DFT results

DFT (r2SCAN) gives Au2AgZr2 (space group P4/mbm) a Zr–Au nearest-neighbor distance of 2.75 Å and an Ag–Au nearest-neighbor distance of 2.95 Å.
DFT (r2SCAN) gives Ga2Ba6O (space group P21/c) an avg. Bader vol. (Ba) of 35.4 Å3, an avg. Bader vol. (Ga) of 54.9 Å3 and an avg. Bader vol. (O) of 17.0 Å3.
DFT (r2SCAN) gives RuYGe2 (space group P21/m) (remark: metallic, and in good metals electrons carry most of the heat) a Pugh's ductility index (B/G) of 3.03, a longitudinal sound velocity vL of 4.86 km/s, a shear wave velocity of 2.32 km/s, a Debye velocity of 2.61 km/s, a θD of 290 K and a minimum lattice thermal conductivity κ_min of 0.74 W m⁻¹ K⁻¹.
DFT (r2SCAN) predicts that ErZnIn (space group P63/mmc) has a wavelength at the reflectance minimum of 520 nm and a dip reflectance of 41 %.
DFT (r2SCAN) gives SrCa2S3 (space group Immm) a zz component of the Sr electric-field-gradient tensor in its principal axis system of -1.79 ×10²¹ V/m², an asymmetry parameter of the electric field gradient at Sr of 0.85, a Sr quadrupolar coupling constant CQ (absolute value) of 13.2 MHz, a max. NQR freq. (Sr) of 2.07 MHz, a zz component of the Ca electric-field-gradient tensor in its principal axis system of 0.59 ×10²¹ V/m² and an asymmetry parameter of the electric field gradient at Ca of 0.47.
DFT (r2SCAN) predicts that Hf2K2O5 (space group Pnna) has a shear modulus μ of 47.4 GPa, a Young's modulus of 122 GPa, a Poisson's ratio (μ) of 0.29, a density of 6.33 g cm⁻³, a bulk modulus −V(∂P/∂V) of 90.9 GPa and a universal anisotropy index (5G_V/GR + KV/KR − 6) of 0.42.
DFT (r2SCAN) predicts that Ga3In3Mg (space group R-3) has a 5s-projected local density of states at the Fermi level per eV per indium atom of 0.13, a 5p-projected local density of states at the Fermi level per eV per indium atom of 0.28, a 4s-projected local density of states at the Fermi level per eV per gallium atom of 0.12 and a 4p-projected local density of states at the Fermi level per eV per gallium atom of 0.29.
hybrid DFT (HSE06) gives vanadium(IV) oxyfluoride (space group P1) a theoretical min. direct gap of 2.75 eV.
DFT (r2SCAN) gives Pt6Pd2LaCaB2 (space group P6/mmm) an interband part of Im ε(ω) at a photon energy of 3 eV of 16 and an interband part of Im ε(ω) at a photon energy of 5 eV of 6.3.
r2SCAN+rVV10 predicts that SrMgBiF (space group P4/nmm) has an average volume per atom of 24 A^3/atom.
r2SCAN+rVV10 predicts that Ag3SrSe3 (space group R-3) has an unscreened free-carrier plasma energy ħω_p of 2.21 eV, a lowest principal unscreened plasma frequency of 2.09 eV, a lowest plasmon frequency of 1.48 eV, a width of the transparency window above the plasmon of 0.00 eV, a solar absorptance αs (opaque) of 71 % and a visible light transmittance of a 10 nm film of 94 %.
DFT (r2SCAN) gives SrCrCuAs2 (space group I-4m2) an optical dielectric constant (real part, 633 nm) of 7.7 and an imaginary dielectric function ε2(633 nm) of 7.6.
DFT (r2SCAN) predicts that ZrScN (space group P3m1) has a Sc 3d orbital occupancy per atom of 1.7, a barycentre of the filled part of the Sc 3d band referenced to the Fermi energy of -2.13 eV, a Zr 4d orbital occupancy per atom of 2.7, a barycentre of the filled part of the Zr 4d band referenced to the Fermi energy of -2.07 eV, a N 2p orbital occupancy per atom of 4.1 and a barycentre of the filled part of the N 2p band referenced to the Fermi energy of -4.63 eV.
DFT (r2SCAN) gives VAg6F12 (space group R-3) an Ag 4d orbital occupancy per atom of 9.7, a band center ε_4d − E_VBM of occupied Ag states of -1.54 eV, a V 3d orbital occupancy per atom of 2.7, a band center ε_3d − E_VBM of occupied V states of -5.39 eV, a F 2p orbital occupancy per atom of 5.6 and a band center ε_2p − E_VBM of occupied F states of -4.57 eV.
DFT (r2SCAN) gives Al2RhFe (space group P4/mmm) (remark: With all its spins parallel, the crystal lies 25 meV per spin above this order in r2SCAN, which is far less than in the model. So its spins don't follow the model, and none of these values can be relied on) a mean Fe spin magnetic moment including the spin polarization it induces of 1.98 Bohr magnetons.
DFT (r2SCAN) gives ScAuBa2O4 (space group P4/mmm) a me* (DOS) of 2.3 mₑ, a 300 K effective density of conduction-band states NC of 9e+19 cm^-3, an energy separation between the two lowest conduction bands of 1.75 eV, a hole effective mass of 1.8 mₑ, a density of states effective mass of holes of 3.3 mₑ and a VB effective density of states at 300 K of 1.5e+20 cm^-3.